[r²SCAN] TaWSe2Te2 [P3m1], +1% biaxial strain in the (0001) plane: density of states within about 0.2 eV of the Fermi level = 0.479 states/eV per atom
[r²SCAN] HfTaAg [No. 129]: density of states within about 0.2 eV of the Fermi level = 0.802 states/eV per atom, Drude plasma energy (mean over directions) = 4.683 eV, Drude plasma energy (in the basal plane) = 5.118 eV, Drude plasma energy (along c) = 3.662 eV, resistivity times mean free path, ρλ (mean over directions) = 10.30 10⁻¹⁶ Ω m², resistivity times mean free path, ρλ (in the basal plane) = 8.490 10⁻¹⁶ Ω m²
[r²SCAN+SOC] Zn4Ag3 [No. 139]: density of states within about 0.2 eV of the Fermi level = 0.248 states/eV per atom
[HSE] BaAgGaSn2 [I4mm]: density of states within about 0.2 eV of the Fermi level = 0.206 states/eV per atom
[optB88-vdW] Ba2Pd2SiGe5 [Amm2], +3.6% shear strain between [010] and [100]: density of states within about 0.2 eV of the Fermi level = 0.383 states/eV per atom, shear stress = 0.832 GPa
[WC] ZrAgInAl [No. 47], using the ZrZnInAl cell parameters: density of states within about 0.2 eV of the Fermi level = 0.379 states/eV per atom, mean Fermi velocity = 5.790 10⁵ m/s
[DFT-LDA] L11 PtCu [R-3m]: density of states within about 0.2 eV of the Fermi level = 0.412 states/eV per atom, mean Fermi velocity = 7.575 10⁵ m/s
[r²SCAN] MoRhP [P-62m]: density of states within about 0.2 eV of the Fermi level = 0.391 states/eV per atom
[r²SCAN+D3(BJ)-ATM] V2AlC MAX phase, -1.5% equibiaxial strain in (10-10), other strain components zero: density of states within about 0.2 eV of the Fermi level = 0.510 states/eV per atom, energy relative to the unstrained cell = 7.812 meV/atom, mean in-plane stress, positive in tension = -7.562 GPa
[DFT-LDA] Ti2ZnGe3 [No. 38], ε_biax = +1% in the (100) plane: density of states within about 0.2 eV of the Fermi level = 0.520 states/eV per atom
[WC] TaCu3 [Pm-3m]: density of states within about 0.2 eV of the Fermi level = 1.504 states/eV per atom, mean Fermi velocity = 2.396 10⁵ m/s
[SCAN+rVV10] CaLu2Au3 [P4/mmm]: density of states within about 0.2 eV of the Fermi level = 0.521 states/eV per atom
[r²SCAN+SOC] TiPtHg [P4/nmm], +2.4% shear strain between [100] and [001]: density of states within about 0.2 eV of the Fermi level = 0.779 states/eV per atom, energy relative to the unstrained cell = 1.019 meV/atom, shear stress = 0.825 GPa
[HSE] Zr2PdAl3 [No. 166]: density of states within about 0.2 eV of the Fermi level = 0.591 states/eV per atom, shear modulus (Hill average) = 84.32 GPa, Young's modulus (Hill average) = 209.2 GPa, elastic constant C11 = 247.9 GPa, elastic constant C12 = 60.55 GPa, elastic constant C13 = 82.98 GPa
[vdW-DF3-opt1] Pb2GeSn [No. 156]: density of states within about 0.2 eV of the Fermi level = 0.231 states/eV per atom
[HSE] NbPt2 [No. 139]: density of states within about 0.2 eV of the Fermi level = 0.346 states/eV per atom, mean Fermi velocity = 5.996 10⁵ m/s, shear modulus (Hill average) = 86.70 GPa, Young's modulus (Hill average) = 234.4 GPa, elastic constant C11 = 323.2 GPa, elastic constant C12 = 272.0 GPa